Relaxed structures from a DFT study of these cases:
- H2O adsorbed on a full inhibitor layer of octylphosphonic acid (bound by OctPO3H2 + OH* → PC8H18O3* + H2O; 4.1 per nm²) on amorphous SiO2 with 4.1 OH per nm²
- the reaction C8H18O3P* + H2O → OctPO3H2 + OH* at a full inhibitor layer of octylphosphonic acid (bound by OctPO3H2 + OH* → PC8H18O3* + H2O; 4.1 per nm²) on amorphous SiO2 with 4.1 OH per nm²

They can include metastable forms and reference structures, such as a clean host or a free molecule. Learned potentials proposed many of the starting structures, and made any amorphous part.

A slab (C40H97O70P5Si29), relaxed in r2SCAN+rVV10 with the first 34 atoms held:
241
Lattice="12.0481 0 0 -0.1842 12.0409 0 0 0 37.5" pbc="T T F"
H 6.495 8.504 6
H 1.397 2.37 6.221
H 5.891 4.253 6.189
H 11.44 11.547 6.236
O 0.269 11.591 6.618
O 0.771 2.226 6.933
O 8.161 3.645 7.092
H 10.633 4.226 7.212
Si 6.606 3.958 7.436
Si 6.571 8.685 7.449
Si 0.771 0.764 7.654
O 7.192 10.182 7.743
H 2.94 4.14 7.884
Si 9.444 3.98 8.027
O 5.941 2.668 8.148
O 7.549 7.546 8.092
O 5.076 8.57 8.086
O 2.237 0.405 8.21
O 6.488 5.182 8.481
O 9.145 0.083 8.704
O 11.695 0.874 8.784
O 9.067 5.368 8.81
O 3.884 10.753 8.875
O 9.703 2.679 8.951
Si 7.654 6.183 8.968
Si 7.948 10.878 9.001
Si 3.326 0.06 9.347
Si 10.2 1.178 9.301
Si 4.285 9.267 9.312
O 8.806 9.659 9.647
O 2.968 8.441 9.835
O 6.863 11.426 10.101
O 5.329 9.28 10.562
O 2.308 11.819 10.685
Si 3.008 4.302 9.335
O 2.942 5.892 9.503
O 4.467 1.175 9.667
Si 5.366 2.527 9.685
O 4.394 3.772 9.975
O 1.819 3.565 10.154
O 7.329 6.435 10.539
Si 2.822 7.036 10.61
O 10.296 1.07 10.901
O 6.486 2.629 10.894
Si 9.214 9.45 11.2
O 1.393 6.849 11.359
O 10.728 9.934 11.401
O 11.708 3.257 11.471
O 4.129 7.031 11.584
O 9.02 3.175 11.741
Si 1.272 3.316 11.66
O 8.996 7.956 11.737
Si 7.129 11.465 11.693
Si 10.434 2.367 11.87
Si 4.953 8.403 11.912
Si 7.645 7.08 11.992
Si 1.994 0.303 12.125
O 7.884 0.856 12.136
Si 7.603 2.446 12.07
O 8.25 10.397 12.077
O 1.939 1.932 12.229
O 0.3 11.83 12.265
O 6.402 8.029 12.499
O 1.588 4.587 12.635
O 5.847 11.176 12.644
Si 11.479 10.551 12.681
Si 1.078 6.129 12.792
O 3.924 9.236 12.852
O 7.873 6.053 13.193
O 0.365 9.352 13.207
O 11.578 6.161 13.328
O 2.693 11.607 13.278
O 10.72 1.837 13.356
O 7.341 2.769 13.666
O 1.837 7.124 13.846
O 10.414 11.163 13.758
Si 3.3 10.252 13.947
Si 5.924 11.185 14.268
Si 10.473 0.62 14.37
Si 1.078 8.483 14.375
O 3.92 4.736 14.604
O 7.161 10.191 14.697
O 6.387 0.624 14.769
O 6.102 5.827 14.826
Si 7.83 6.319 14.842
Si 10.986 6.659 14.785
O 9.444 6.993 14.811
O 8.987 0.883 14.949
Si 7.582 1.693 14.872
O 2.248 9.47 14.912
O 4.536 10.691 14.897
H 3.06 4.447 14.975
O 11.915 7.92 15.298
O 11.656 0.788 15.483
O 7.239 7.824 15.545
H 9.801 9.474 15.555
P 4.901 5.378 15.665
H 4.121 7.631 15.65
O 1.34 4.024 15.756
O 8.266 5.141 15.91
O 11.269 5.486 15.905
P 7.499 9.278 15.919
H 7.528 4.576 16.175
O 7.427 2.359 16.359
H 2.997 6.542 16.44
C 4.059 6.807 16.368
C 9.154 9.591 16.424
P 0.219 4.5 16.584
H 2.379 0.165 16.722
H 9.19 10.646 16.716
O 11.874 10.579 16.665
H 10.327 3.619 16.781
O 5.255 4.424 16.774
P -0.156 12.039 16.797
H 5.015 2.975 16.957
O 11.227 3.337 17.011
O 6.513 9.674 17.053
H 1.679 1.721 17.153
O 5.087 1.969 17.187
C 1.607 0.645 17.333
H 6.544 10.654 17.312
H 9.325 7.657 17.406
P 6.568 1.649 17.534
H 10.712 8.73 17.54
H 5.657 7.487 17.639
C 9.624 8.697 17.582
H 3.638 9.139 17.595
O 6.854 0.195 17.662
C 4.604 7.215 17.734
H 10.927 1.479 17.819
O 10.991 0.509 17.856
H 1.091 6.258 17.91
H 2.771 4.446 18.045
C 0.771 5.232 18.131
H 4.573 6.346 18.395
C 3.827 8.374 18.356
H 6.774 3.679 18.629
H 9.14 2.556 18.699
C 1.926 4.428 18.74
H 2.839 8.008 18.667
C 1.783 0.284 18.818
H 1.637 3.373 18.832
H 11.963 5.305 18.81
H 3.698 11.841 18.838
C 6.993 2.655 18.95
H 8.058 9.028 19.038
C 9.143 9.151 18.956
H 1.305 11.28 18.975
H 3.544 1.491 19.087
H 9.344 10.225 19.067
H 5.33 9.683 19.157
C 3.194 0.487 19.345
H 11.856 8.58 19.33
H 1.085 0.885 19.413
C 8.407 2.528 19.514
C 4.542 9.029 19.542
H 6.254 2.409 19.718
H 8.485 0.385 19.752
H 4.497 4.689 19.827
H 9.733 7.312 19.919
H 5.875 7.402 20.023
H 8.607 3.413 20.128
C 2.385 4.926 20.109
H 2.484 6.019 20.094
C 9.832 8.393 20.088
H 3.838 9.681 20.07
H 10.765 1.194 20.29
H 3.683 3.223 20.317
C 11.303 8.755 20.26
C 8.615 1.282 20.366
H 11.379 9.835 20.45
C 3.722 4.303 20.502
C 5.179 8.071 20.542
H 1.965 8.326 20.785
C 3.267 0.283 20.853
H 1.622 4.696 20.863
H 5.136 11.686 20.916
C 9.976 1.261 21.048
H 4.413 7.425 20.992
H 9.312 8.599 21.032
H 7.829 1.249 21.13
H 5.093 1.366 21.136
H 2.663 11.342 21.112
H -0.045 6.927 21.17
H 6.652 9.503 21.168
C 4.679 0.388 21.406
H 2.624 1.022 21.352
C -0.069 8.001 21.397
H 9.753 11.202 21.536
H 10.131 2.211 21.577
H 6.223 4.944 21.619
C 5.943 8.806 21.636
C 1.345 8.495 21.673
H 5.854 3.239 21.768
H 1.315 9.582 21.814
C 4.142 4.539 21.949
H 0.045 11.95 21.884
C 10.14 0.116 22.039
H 7.379 7.252 21.983
C 5.615 4.225 22.184
H 3.956 5.583 22.227
H 5.25 9.429 22.217
H 11.376 8.1 22.309
H 3.518 3.93 22.616
C 6.703 7.88 22.575
C 11.527 0.081 22.667
H 9.383 0.209 22.829
H 2.012 6.753 22.776
C 4.763 0.222 22.917
C 1.984 7.839 22.887
H 3.009 8.187 23.044
H 6.615 11.586 22.955
H 11.755 1.069 23.089
H 6.617 1.276 23.14
H 5.996 7.194 23.056
H 8.225 9.306 23.176
H 4.144 11.297 23.206
H 7.913 3.202 23.343
H 11.317 10.078 23.329
C 6.189 0.314 23.443
H 4.143 0.987 23.404
H 8.059 4.959 23.354
C 6.035 4.246 23.648
C 7.498 8.629 23.636
H 1.617 10.947 23.676
C 7.543 4.115 23.819
H 1.415 8.063 23.793
C 11.5 11.07 23.756
H 5.69 5.175 24.116
H 5.526 3.432 24.178
H 8.046 7.946 24.289
H 6.841 9.236 24.263
C 0.826 11.109 24.412
H 10.724 11.22 24.516
H 1.191 0.041 24.875
H 7.832 4.082 24.871
C 6.287 0.17 24.954
H 0.929 10.347 25.186
H 7.323 0.224 25.297
H 5.693 11.254 25.285
H 5.727 0.96 25.46
